First-principles data

formula; case; functional; remark; 298 K enthalpy referenced to the isolated reactants [kJ/mol]
product complex of the gas-phase protolysis Rh(EtCp)(CO)2 + N2H4 → Rh(NH2NH)(CO)2 + EtCpH; "singlet; EtCpH: 1-ethylcyclopentadiene"; ωB97M-V//ωB97X-D3(BJ); not checked against measurements; 60.3